Relaxed structures from a DFT study of an As vacancy near the interface of pseudomorphic In0.5Ga0.5As on InP(001)

They can include metastable forms and reference structures, such as a clean host or a free molecule. Learned potentials proposed many of the starting structures, and made any amorphous part.

A periodic cell (As111Ga48In144P80, charge -3), relaxed in HSE06:
383
Lattice="11.8138 11.8138 0 -11.8138 11.8138 0 0 0 35.5036" pbc="T T T"
As -4.392 10.274 0.746
As -1.544 1.58 0.754
As 1.528 4.352 0.751
As -7.458 7.491 0.752
As -1.544 7.491 0.753
As 4.364 7.489 0.753
As 1.525 10.261 0.754
As 7.432 10.261 0.755
As -7.45 13.394 0.75
As -1.548 13.402 0.752
As 4.361 13.397 0.755
As -4.383 16.17 0.753
As 1.518 16.174 0.753
As 7.432 16.168 0.754
As -1.547 19.303 0.754
As 1.523 22.075 0.752
In -0.012 0.012 2.202
Ga -2.964 2.968 2.247
Ga 2.948 2.968 2.244
In -5.921 5.923 2.194
In -0.006 5.923 2.196
In 5.902 5.928 2.202
Ga -8.878 8.877 2.248
Ga -2.972 8.889 2.229
Ga 2.946 8.878 2.247
Ga 8.85 8.877 2.25
In -5.92 11.837 2.209
In -0.011 11.836 2.193
In 5.897 11.831 2.201
Ga -2.964 14.791 2.249
Ga 2.938 14.79 2.241
In -0.016 17.74 2.206
As -1.605 4.47 3.681
As 4.301 4.471 3.682
As -4.327 7.396 3.667
As 1.589 7.379 3.684
As -7.521 10.375 3.689
As -1.622 10.387 3.67
As 4.296 10.38 3.688
As 10.201 10.378 3.69
As -10.225 13.286 3.681
As -4.325 13.302 3.694
As 1.579 13.296 3.68
As 7.491 13.288 3.687
As -1.62 16.296 3.697
As 4.29 16.29 3.681
As -4.324 19.202 3.693
As 1.572 19.204 3.694
In -0.009 2.967 5.144
In -5.926 8.875 5.147
In -0.022 8.888 5.12
In -0.018 14.793 5.145
In 5.884 14.787 5.142
Ga -2.969 5.945 5.155
Ga 2.952 5.927 5.185
In 5.897 8.893 5.159
Ga -8.881 11.829 5.188
Ga -2.967 11.842 5.183
Ga 2.937 11.845 5.179
Ga 8.842 11.833 5.194
In -5.909 14.814 5.162
Ga 2.932 17.745 5.181
Ga -2.971 17.758 5.207
In -0.029 20.697 5.169
As 1.58 4.441 6.619
As -4.341 4.477 6.585
As -1.591 7.409 6.608
As 4.31 7.415 6.63
As -4.331 10.345 6.622
As -10.263 10.366 6.645
As 1.548 10.361 6.596
As 7.473 10.363 6.644
As -7.491 13.311 6.614
As -1.606 13.329 6.633
As 4.304 13.321 6.627
As 10.218 13.321 6.623
As 1.559 16.271 6.626
As 4.301 19.222 6.633
As -4.355 16.304 6.665
As -1.628 19.252 6.665
Ga -2.985 3.006 8.061
Ga 2.961 2.969 8.091
In -0.004 5.933 8.098
Ga -2.958 8.87 8.097
Ga 2.926 8.902 8.079
In -5.913 11.831 8.102
In -0.008 11.845 8.105
In 5.889 11.847 8.139
Ga -2.972 14.816 8.109
Ga 2.927 14.795 8.102
In 5.885 17.724 8.11
In -0.027 17.754 8.11
Ga 2.92 20.694 8.105
In 5.914 6.017 8.185
Ga 8.817 8.912 8.182
In 11.752 11.821 8.151
As -1.588 4.442 9.541
As 4.248 10.366 9.532
As -10.214 13.304 9.545
As 7.483 13.394 9.518
As 4.312 4.451 9.556
As -4.314 7.383 9.558
As 1.593 7.399 9.552
As -7.502 10.344 9.559
As -1.592 10.341 9.558
As -4.322 13.311 9.564
As 1.57 13.325 9.566
As -1.636 16.305 9.583
As 4.298 16.251 9.573
As 1.547 19.241 9.582
As 7.401 7.553 9.709
As 10.122 10.428 9.653
In 0.045 2.999 11.02
Ga -2.966 5.88 11.038
Ga 2.959 5.924 11.046
In -5.912 8.855 11.028
In 0.016 8.875 11.044
Ga -8.869 11.821 11.032
Ga -2.951 11.825 11.027
In -5.909 14.798 11.04
In -0.022 14.811 11.021
Ga 2.919 17.728 11.02
Ga 3.001 11.899 11.062
In 5.811 14.693 11.086
Ga -2.992 17.821 11.058
In -0.081 20.712 11.054
Ga 8.709 11.961 11.162
In 5.807 9.142 11.277
As -1.498 1.536 12.472
As -4.317 4.381 12.477
As 1.605 4.456 12.502
As -1.582 7.367 12.482
As 4.29 7.374 12.497
As -10.231 10.343 12.493
As -4.319 10.342 12.489
As 1.618 10.341 12.482
As -7.489 13.291 12.494
As -1.578 13.286 12.492
As 1.588 16.247 12.5
As -4.325 16.278 12.505
As 4.328 19.173 12.489
As 4.504 13.055 12.633
As -1.66 19.272 12.572
In 7.158 10.858 13.018
Ga 3.036 14.656 13.817
Ga -2.946 8.846 13.938
Ga -2.948 14.777 13.932
Ga 2.956 20.66 13.929
Ga 2.96 2.961 13.955
In -0.001 5.901 13.99
In 5.912 5.958 13.992
Ga 3.015 8.895 14.002
In -5.904 11.814 13.977
In 0.034 11.802 13.961
In 11.803 11.812 13.985
Ga 8.865 14.686 13.958
In -0.025 17.743 13.953
In 5.922 17.668 13.957
Ga 8.738 8.985 14.063
As 7.471 12.994 15.116
As 4.524 10.445 15.17
As -1.603 4.385 15.417
As 4.322 4.417 15.431
As -4.306 7.378 15.412
As 1.6 7.403 15.428
As -7.497 10.304 15.422
As -1.585 10.306 15.414
As -10.204 13.304 15.431
As -4.303 13.311 15.424
As 1.65 13.283 15.396
As 4.334 16.137 15.375
As -1.578 16.206 15.428
As 1.631 19.179 15.421
As -4.291 19.176 15.512
As -1.493 22.087 15.5
Ga 3.065 11.694 16.725
In 5.975 14.536 16.689
In 5.837 8.908 16.817
Ga 8.878 11.817 16.783
Ga 3 17.65 16.822
In -0.001 2.944 16.911
Ga -2.959 5.861 16.857
Ga 2.953 5.91 16.871
In -5.896 8.836 16.898
In 0.002 8.839 16.915
Ga -8.846 11.808 16.868
Ga -2.94 11.801 16.853
In 0.043 14.725 16.867
In -5.9 14.769 16.912
Ga -2.949 17.674 16.893
In 0.082 20.64 16.952
As 7.412 16.206 18.238
As -1.547 7.265 18.344
As 4.387 7.296 18.336
As -4.363 10.41 18.341
As 1.575 10.412 18.302
As 7.46 10.402 18.293
As 4.396 13.139 18.278
As -1.511 13.183 18.335
As 10.281 13.177 18.334
As 1.558 16.302 18.329
As 4.388 19.066 18.328
As 1.54 4.508 18.352
As -10.22 10.412 18.387
As -7.425 13.192 18.355
As -4.356 16.292 18.387
As -1.505 19.076 18.354
In 2.998 14.715 19.838
In 0.001 5.893 19.941
In -8.814 8.824 19.909
In -2.949 8.837 19.895
In 2.955 8.843 19.879
In -5.892 11.796 19.944
In 0.036 11.781 19.908
In 5.934 11.782 19.891
In -2.931 14.726 19.91
In 8.863 14.747 19.867
In -8.855 14.757 19.9
In 5.934 17.635 19.873
In -5.904 17.719 19.931
In 0.027 17.689 19.935
In -2.952 20.666 19.858
In 0.005 23.612 19.93
P 1.477 1.48 21.402
P -1.475 4.389 21.392
P -4.439 7.352 21.367
P 1.474 7.391 21.401
P 7.394 7.394 21.393
P -7.35 10.295 21.415
P -1.455 10.3 21.387
P 4.451 10.302 21.381
P -4.423 13.283 21.416
P 1.496 13.29 21.376
P 7.385 13.287 21.384
P -7.369 16.214 21.403
P -1.449 16.198 21.405
P 4.449 16.186 21.376
P 1.492 19.192 21.402
P -1.464 22.108 21.39
In -2.949 5.888 22.842
In 2.958 5.896 22.848
In -8.851 11.796 22.847
In 2.971 11.794 22.832
In 8.868 11.798 22.834
In -2.941 17.707 22.837
In 2.977 17.688 22.836
In 0.002 2.939 22.88
In -5.884 8.819 22.878
In 0.006 8.846 22.884
In 5.915 8.849 22.871
In -2.934 11.786 22.852
In 0.028 14.739 22.875
In 5.919 14.741 22.871
In -5.898 14.756 22.885
In 0.011 20.657 22.874
P 1.483 4.425 24.347
P -1.481 7.363 24.346
P 4.432 7.369 24.345
P -10.326 10.329 24.346
P -4.413 10.316 24.346
P 1.491 10.335 24.343
P 7.395 10.333 24.343
P -7.382 13.271 24.348
P -1.466 13.268 24.346
P 4.432 13.269 24.344
P 10.334 13.269 24.345
P -4.414 16.242 24.346
P 1.497 16.232 24.345
P 7.391 16.234 24.345
P -1.472 19.178 24.344
P 4.434 19.167 24.346
In 0.003 5.897 25.816
In -2.944 8.844 25.823
In 2.96 8.852 25.813
In -5.898 11.796 25.808
In 0.011 11.801 25.817
In 5.914 11.802 25.812
In -8.857 14.757 25.813
In -2.942 14.756 25.809
In 2.965 14.752 25.816
In 8.865 14.756 25.814
In -5.9 17.713 25.811
In 0.011 17.707 25.808
In 5.915 17.704 25.818
In -2.947 20.664 25.808
In 2.962 20.658 25.809
In 0.005 23.617 25.812
P -1.475 4.424 27.297
P -4.429 7.373 27.3
P 1.477 7.378 27.295
P -7.379 10.328 27.292
P -1.47 10.33 27.299
P 4.434 10.332 27.296
P -10.337 13.284 27.294
P -4.427 13.281 27.289
P 1.481 13.283 27.298
P 7.384 13.284 27.297
P -7.38 16.239 27.292
P -1.47 16.237 27.292
P 4.435 16.235 27.299
P -4.428 19.193 27.293
P 1.479 19.189 27.293
P -1.474 22.144 27.293
In 0.002 2.949 28.767
In -2.951 5.901 28.773
In 2.956 5.903 28.766
In -5.905 8.855 28.768
In 0.004 8.855 28.771
In 5.91 8.856 28.766
In -8.857 11.808 28.764
In -2.95 11.81 28.767
In 2.958 11.809 28.77
In 8.863 11.809 28.767
In -5.903 14.761 28.76
In 0.004 14.763 28.766
In 5.911 14.761 28.771
In -2.95 17.717 28.763
In 2.956 17.715 28.768
In 0.003 20.669 28.763
P -1.484 1.484 30.245
P 1.48 4.424 30.244
P -7.391 7.39 30.246
P -1.483 7.391 30.248
P 4.424 7.391 30.244
P -4.427 10.331 30.244
P 1.481 10.331 30.248
P 7.387 10.331 30.245
P -7.39 13.298 30.24
P -1.483 13.298 30.244
P 4.424 13.297 30.248
P -4.427 16.238 30.239
P 1.48 16.237 30.245
P 7.387 16.236 30.25
P -1.483 19.205 30.241
P 1.479 22.144 30.241
In -0.001 0.001 31.701
In -2.954 2.955 31.742
In 2.953 2.955 31.737
In -5.909 5.91 31.706
In 0 5.909 31.705
In 5.907 5.909 31.699
In -8.864 8.863 31.736
In -2.956 8.864 31.741
In 2.954 8.863 31.741
In 8.86 8.862 31.738
In -5.909 11.817 31.7
In -0.002 11.817 31.703
In 5.907 11.815 31.704
In -2.955 14.772 31.734
In 2.952 14.77 31.741
In -0.002 17.724 31.7
P -1.476 4.458 33.199
P 4.432 4.458 33.194
P -4.443 7.372 33.2
P 1.467 7.37 33.198
P -7.386 10.367 33.192
P -1.477 10.367 33.198
P 4.431 10.365 33.198
P 10.337 10.364 33.196
P -10.348 13.276 33.195
P -4.443 13.28 33.191
P 1.464 13.278 33.198
P 7.373 13.276 33.199
P -1.478 16.274 33.193
P 4.429 16.272 33.199
P -4.441 19.183 33.194
P 1.463 19.185 33.194
In -0.004 2.96 34.657
In -2.959 5.917 34.703
In 2.951 5.916 34.702
In -5.918 8.873 34.655
In -0.005 8.87 34.656
In 5.903 8.869 34.656
In -8.866 11.822 34.701
In -2.961 11.83 34.698
In 2.949 11.824 34.703
In 8.856 11.821 34.703
In -5.911 14.777 34.655
In -0.008 14.78 34.654
In 5.901 14.776 34.657
In -2.958 17.731 34.701
In 2.944 17.732 34.701
In -0.007 20.682 34.656
